Simulation summary

At the DFT-HSE06 level, InZnF3 (Pm-3m) shows a formation energy of -2.12 eV per atom.